Calculated properties

According to DFT (r2SCAN), Au₃SiF₇ [Cm] (remark: doubtful: it includes the strain energy of another functional's geometry) has a ΔEf of -1.79 eV per atom.
At the PET-OMAD-S+D3(BJ) (machine-learned potential) level, LiYC [F4̄3m] shows a ΔEf of -0.20 eV per atom.